DFT results

Cu₂CeBa₂S₅ (C2/m, No. 12) / DFT (r2SCAN) / elastic constant (C46) 4.1 GPa